Compound, Symmetry, Case, Method, Result
Mo3Si (trimolybdenum silicide), Pm-3n, Zn_{Mo}, DFT-r2SCAN, Bader charge of Zn 0.20 e; magnetic moment of Zn 0 μB; relaxation volume 0.0 Å³; shortest Zn-Mo distance 2.47 Å; shortest Zn-Si distance 2.71 Å
wurtzite ZnO, P63mc, "Cu on Zn's site next to interstitial Li, charge 0, atom: Zn with 4 O at 1.93 to 2.06 Å and 1 Cu at 2.42 Å, 2.4 Å from the defect", DFT-r2SCAN, Bader charge of Zn (ground state) 1.23 e; change in the Bader charge of Zn (from the perfect crystal) -0.04 e